Al4GeO8 (space group P21/c) / HSE06 / calculated least direct gap: 5.85 eV / calculated band gap with spin-orbit coupling: 5.84 eV
Ca2Lu2O5 (space group R-3m) / HSE06 / calculated least direct gap: 5.15 eV
Cu2O7Ti3 (space group P-1) / HSE06 / calculated least direct gap: 2.44 eV
Ge3O16Ti3Zn4 (space group P1) / r2SCAN / calculated least direct gap: 2.49 eV